- Si(100)(2×1) with two H atoms per dimer (one on each Si), etch step (*Si)2(*SiH)SnF + HF(g) → (*Si)2SnF2 + *SiH2 (HF breaking the Sn-Si dimer bond; Sn in place of the reacting Si atom), 1.18 nm² cell: transition-state theory on rev-vdW-DF2//r2SCAN+rVV10 (remark: r2SCAN+rVV10 missed its lab check on barriers) log10 of the reaction rate per free site in s⁻¹ from the gas phase at 1 Torr and 25 °C -7.5, log10 of the reaction rate per free site in s⁻¹ from the gas phase at 1 Torr and 250 °C -2.9, log10 of the reaction rate per free site in s⁻¹ from the gas phase at 1 Torr and 600 °C -0.4, log10 of the elementary-step rate constant in s⁻¹ from the adsorbed state at T = 25 °C -6.7, log10 of the elementary-step rate constant in s⁻¹ from the adsorbed state at T = 250 °C 1.8, log10 of the elementary-step rate constant in s⁻¹ from the adsorbed state at T = 600 °C 6.3
- H-covered Ge(110), reaction SiH2Cl2(g) + H* → SiHCl2* + H2(g) (exchange with a surface group; the two bonds swap partners) at a surface Ge atom, 1.36 nm² cell: transition-state theory on RPBE//r2SCAN+rVV10 (remark: not checked against measurements) log10 of the reaction rate per free site in s⁻¹ from the gas at 1 Torr and 300 °C -20.4, log10 of the reaction rate per free site in s⁻¹ from the gas at 1 Torr and 400 °C -17.1, log10 of the reaction rate per free site in s⁻¹ from the gas at 1 Torr and 500 °C -14.6
- α-cristobalite SiO2(101) slab terminated by 4.9 single Si–OH groups per nm² of surface, etch step (*O)SiF3 + NH3(g) → *OH + SiF3(NH2)(g) (NH3 breaking the last Si-O back bond; once the site has reacted with 2 HF), 1.63 nm² cell: transition-state theory on rev-vdW-DF2//r2SCAN+rVV10 (remark: r2SCAN+rVV10 missed its lab check on barriers; a higher saddle may lie on the way; a lower path may exist) log10 of the reaction rate per free site in s⁻¹ from the gas phase at 1 Torr and 250 °C -4.1, log10 of the reaction rate per free site in s⁻¹ from the gas phase at 1 Torr and 600 °C -1.8, log10 of the elementary-step rate constant in s⁻¹ from the adsorbed state at T = 25 °C -10.0, log10 of the elementary-step rate constant in s⁻¹ from the adsorbed state at T = 250 °C 0.0, log10 of the elementary-step rate constant in s⁻¹ from the adsorbed state at T = 600 °C 5.3
- Si0.5Ge0.5(100) 2×1 with a single Cl bonded to each dimer atom, etch step (*Si)2GeCl2 + HCl(g) → (*Si)GeCl3 + *SiH (HCl breaking the Ge-Si back bond; once the site has reacted with 1 Cl2), at a site where one Ge atom starts bonded to Cl at 2.14, Cl at 2.24, Si at 2.37, Si at 2.46 Å, 1.22 nm² cell: transition-state theory on r2SCAN+rVV10 (remark: this method missed its lab check on barriers; includes the strain of a crowded layer; one random arrangement of the alloy) log10 of the reaction rate per free site (s⁻¹) from the gas at 1 Torr and 25 °C -18.4, log10 of the reaction rate per free site (s⁻¹) from the gas at 1 Torr and 250 °C -9.0, log10 of the reaction rate per free site (s⁻¹) from the gas at 1 Torr and 600 °C -3.9, log10 k_ads→TS (s⁻¹) at 25 °C, adsorbed state as reactant -12.4, log10 k_ads→TS (s⁻¹) at 250 °C, adsorbed state as reactant -2.0
- NH2/NH-terminated β-Si3N4(0001) (6.0 and 6.0 nm⁻², respectively), etch step (*N)2(*NH)SiF + FNO(g) → (*N)2SiF2 + *NH(NO) (FNO breaking the Si-N back bond (to *NH)), 1.50 nm² cell: transition-state theory on RPBE//r2SCAN+rVV10 (remark: r2SCAN+rVV10 missed its lab check on barriers; a lower path may exist) log10 of the reaction rate per free site (s⁻¹) from the gas at 1 Torr and 25 °C -37.7, log10 of the reaction rate per free site (s⁻¹) from the gas at 1 Torr and 250 °C -21.5, log10 of the reaction rate per free site (s⁻¹) from the gas at 1 Torr and 600 °C -12.7
- otherwise H-terminated 4H-SiC(0001) with bilayer steps, reaction GeH4(g) → GeH3* + H* (dissociative adsorption; GeH3 goes to the C atom and H to the Si atom) at an atom of a step's edge and a top atom bonded to it (bare C and bare Si), 2.62 nm² cell: transition-state theory on RPBE//r2SCAN+rVV10 (remark: r2SCAN+rVV10 missed its lab check on barriers) log10 of the reaction rate per free site in s⁻¹ from the gas at 1 Torr and 1100 °C 1.0, log10 of the reaction rate per free site in s⁻¹ from the gas at 1 Torr and 1350 °C 1.3, log10 of the reaction rate per free site in s⁻¹ from the gas at 1 Torr and 1600 °C 1.6
- clean GaN(000-1)-(2×2) surface with Ga adatoms, reaction CH4(g) → CH3* + H* (dissociative adsorption; CH3 goes to the Ga adatom and H to the N rest atom) at an adatom and the nearest rest atom (bare Ga and bare N), 1.05 nm² cell: transition-state theory on rev-vdW-DF2//r2SCAN+rVV10 (remark: r2SCAN+rVV10 missed its lab check on barriers) log10 of the reaction rate per free site in s⁻¹ from the gas at 1 Torr and 700 °C -0.6, log10 of the reaction rate per free site in s⁻¹ from the gas at 1 Torr and 900 °C 0.2, log10 of the reaction rate per free site in s⁻¹ from the gas at 1 Torr and 1100 °C 0.8
- O(2×2)/Ru(0001) (θ = 0.25 ML, hcp hollow), reaction MeOH → OMe* + H* (dissociative adsorption), 1.01 nm² cell: transition-state theory on rev-vdW-DF2//r2SCAN+rVV10 (remark: r2SCAN+rVV10 missed its lab check on barriers) log10 of the reaction rate per free site in s⁻¹ from the gas at 1 Torr and 300 °C 4.4, log10 of the reaction rate per free site in s⁻¹ from the gas at 1 Torr and 400 °C 4.1, log10 k_ads→TS (k in s⁻¹) at 100 °C 5.3, log10 k_ads→TS (k in s⁻¹) at 200 °C 6.9, log10 k_ads→TS (k in s⁻¹) at 300 °C 8.0, log10 k_ads→TS (k in s⁻¹) at 400 °C 8.7
- Si(001)-(2×1):H surface, apart from the reacting sites, reaction SiHCl3(g) → SiHCl2* + Cl* (dissociative adsorption; SiHCl2 goes to the Si atom and Cl to the Ga atom) at the two atoms of one dimer (bare Si and bare Ga), 2.36 nm² cell: transition-state theory on RPBE//r2SCAN+rVV10 (remark: r2SCAN+rVV10 missed its lab check on barriers) log10 of the reaction rate per free site in s⁻¹ from the gas at 1 Torr and 400 °C -4.7, log10 of the reaction rate per free site in s⁻¹ from the gas at 1 Torr and 600 °C -3.2, log10 of the reaction rate per free site in s⁻¹ from the gas at 1 Torr and 800 °C -2.3, log10 of the reaction rate per free site in s⁻¹ from the gas at 1 Torr and 1000 °C -1.6
- Mo(110)-(2×1)-O surface (0.5 ML, threefold hollow sites), reaction WF6 → WF5* + F* (dissociative adsorption), 1.12 nm² cell: transition-state theory on rev-vdW-DF2//r2SCAN+rVV10 (remark: r2SCAN+rVV10 missed its lab check on barriers; a structure isn't fully relaxed) log10 of the reaction rate per free site in s⁻¹ from the gas at 1 Torr and 100 °C 3.9, log10 of the reaction rate per free site in s⁻¹ from the gas at 1 Torr and 200 °C 3.2, log10 of the reaction rate per free site in s⁻¹ from the gas at 1 Torr and 300 °C 2.7, log10 of the reaction rate per free site in s⁻¹ from the gas at 1 Torr and 400 °C 2.5, log10 k_ads→TS (k in s⁻¹) at 100 °C 11.2, log10 k_ads→TS (k in s⁻¹) at 200 °C 11.5
- AlN(0001), with NH2 on three in four of the top Al atoms and NH3 on the rest, etch step *Al + *NH2 + HI(g) → *Al-I + NH3(g) (HI turning NH2 into NH3), 1.00 nm² cell: transition-state theory on rev-vdW-DF2//r2SCAN+rVV10 (remark: not checked against measurements; a higher saddle may lie on the way; the polar slab has an unscreened field; the products lie above the transition state; the saddle covers only a later part of the step; the saddle may be that of another motion) log10 of the reaction rate per free site in s⁻¹ from the gas phase at 1 Torr and 25 °C 0.6, log10 of the reaction rate per free site in s⁻¹ from the gas phase at 1 Torr and 250 °C 1.2, log10 of the reaction rate per free site in s⁻¹ from the gas phase at 1 Torr and 600 °C 1.5, lg(k/s⁻¹) for surmounting the energy barrier from the path's initial geometry at 25 °C 6.8, lg(k/s⁻¹) for surmounting the energy barrier from the path's initial geometry at 250 °C 9.5, lg(k/s⁻¹) for surmounting the energy barrier from the path's initial geometry at 600 °C 11.0
- pristine tetragonal SrTiO3(001) with TiO2 termination, etch step Cl2(g) → Cl (on 1 O and 1 Ti) + Cl (on 1 Ti) (Cl2 breaking its Cl-Cl bond), 1.21 nm² cell: transition-state theory on r2SCAN+rVV10 (remark: not checked against measurements; a lower path may exist) log10 of the reaction rate per free site (s⁻¹) from the gas at 1 Torr and 250 °C 4.7, log10 of the reaction rate per free site (s⁻¹) from the gas at 1 Torr and 600 °C 3.6, log10 k_ads→TS (s⁻¹) at 25 °C, adsorbed state as reactant 6.8, log10 k_ads→TS (s⁻¹) at 250 °C, adsorbed state as reactant 9.1, log10 k_ads→TS (s⁻¹) at 600 °C, adsorbed state as reactant 10.3
- H-covered Si0.75Ge0.25(001)-2×1, coherently strained to Si (−1.0% in-plane strain), reaction Si3H8(g) + H* → SiH3* + Si2H6(g) (exchange with a surface group; the molecule's Si atom gives one of its own H atoms to the leaving group, and takes the surface's) at a surface Si atom, 2.36 nm² cell: transition-state theory on HSE06-D3(BJ)//r2SCAN+rVV10 (remark: not checked against measurements; one random arrangement of the alloy) log10 of the reaction rate per free site in s⁻¹ from the gas at 1 Torr and 400 °C -8.6, log10 of the reaction rate per free site in s⁻¹ from the gas at 1 Torr and 600 °C -6.2, log10 of the reaction rate per free site in s⁻¹ from the gas at 1 Torr and 800 °C -4.7, log10 of the reaction rate per free site in s⁻¹ from the gas at 1 Torr and 1000 °C -3.6, log10 k_ads→TS (k in s⁻¹) at 400 °C -1.4, log10 k_ads→TS (k in s⁻¹) at 600 °C 1.9
- hydroxylated m-HfO2(-111) with 2.3 terminal and 2.3 bridging OH groups per nm², reaction O-Hf(NEt2)3* + H2O → O-Hf(NEt2)2(OH)* + HNEt2 (co-reactant's ligand exchange; following O-H* + Hf(NEt2)4 → O-Hf(NEt2)3* + HNEt2; the grafted Hf is bonded to two O of the surface), 1.31 nm² cell: transition-state theory on HSE06-D3(BJ)//r2SCAN+rVV10 (remark: r2SCAN+rVV10 missed its lab check on barriers; a higher saddle may lie on the way; the barrier may be largely the molecule's release from another site) log10 of the reaction rate per free site in s⁻¹ from the gas at 1 Torr and 300 °C -2.9, log10 of the reaction rate per free site in s⁻¹ from the gas at 1 Torr and 400 °C -2.2, log10 k_ads→TS (k in s⁻¹) at 100 °C -9.5, log10 k_ads→TS (k in s⁻¹) at 200 °C -4.8, log10 k_ads→TS (k in s⁻¹) at 300 °C -1.7, log10 k_ads→TS (k in s⁻¹) at 400 °C 0.4
- Si(001)-(2×1)-Cl surface, one P atom located just below the surface reaction site, reaction GeH4(g) + Cl* → H* + GeH3Cl(g) (exchange with a surface group; the two bonds swap partners) at a surface Si atom, 2.36 nm² cell: transition-state theory on r2SCAN+rVV10 (remark: not checked against measurements; a lower path may exist) log10 of the reaction rate per free site in s⁻¹ from the gas at 1 Torr and 400 °C -7.4, log10 of the reaction rate per free site in s⁻¹ from the gas at 1 Torr and 600 °C -4.8, log10 of the reaction rate per free site in s⁻¹ from the gas at 1 Torr and 800 °C -3.1, log10 of the reaction rate per free site in s⁻¹ from the gas at 1 Torr and 1000 °C -1.9
- InP(100)-(2×2), ending in P dimers with one H each, etch step *PH + HI(g) → I (on 1 P) + *PH-H (HI splitting its H-I bond), 1.39 nm² cell: transition-state theory on HSE06-D3(BJ)//r2SCAN+rVV10 (remark: not checked against measurements; a lower path may exist) log10 of the reaction rate per free site (s⁻¹) from the gas at 1 Torr and 25 °C -8.8, log10 of the reaction rate per free site (s⁻¹) from the gas at 1 Torr and 250 °C -3.9, log10 of the reaction rate per free site (s⁻¹) from the gas at 1 Torr and 600 °C -1.2, log10 k_ads→TS (s⁻¹) at 25 °C, adsorbed state as reactant -5.7, log10 k_ads→TS (s⁻¹) at 250 °C, adsorbed state as reactant 2.3, log10 k_ads→TS (s⁻¹) at 600 °C, adsorbed state as reactant 6.5